Computed values

## triclinic copper metavanadate [No. 2]
r²SCAN results
mass per unit volume: 3.93 g cm⁻³
E_compound − E_competing phases: -5 meV/atom
E_coh: 5.49 eV/atom